Within HSE06, as a correction to r2SCAN+rVV10, the La2MgSiN4 (1 0 -1) surface (P21/m) is found to have an ionisation energy by HSE06 at the most stable face of 3.18 eV and an electron affinity by HSE06 of 1.16 eV.